Calculated properties

Compound & Theory & Remark & Step-edge diffusion hop rate per path along the lower side of the step at 25 °C [s⁻¹] & Step-edge diffusion hop rate per path along the lower side of the step at 100 °C [s⁻¹] & Step-edge diffusion hop rate per path along the lower side of the step at 250 °C [s⁻¹] & Step-edge diffusion hop rate per path along the lower side of the step at 400 °C [s⁻¹] \\
\hline
single adatom of Al at a step of type A (square microfacet) on Rh(111) & transition-state theory on r2SCAN+rVV10 with PBEsol's prefactor & this method missed its lab check on barriers; the slab's magnetism may be an artefact & 420 & 47000 & 1e+07 & 2.1e+08 \\
adsorbed Ru monomer at a type-B step (triangular microfacet) on Re(0001) & transition-state theory on RPBE with r2SCAN+rVV10's prefactor & the same calculation in r2SCAN+rVV10 missed its lab check on barriers & 9500 & 430000 & 3.2e+07 & 3.6e+08 \\
single Cr adatom at a close-packed step on the Al(100) surface & transition-state theory on RPBE with r2SCAN+rVV10's prefactor & the same calculation in r2SCAN+rVV10 missed its lab check on barriers & 1e+07 & 1.3e+08 & 2.5e+09 & 1.3e+10 \\